Computed values

With r²SCAN+rVV10 shifted to the HSE06 gap, we obtain for NbTl2RbBr8 (space group P2/m, monoclinic) a direct absorption at 589 nm of 13 per μm.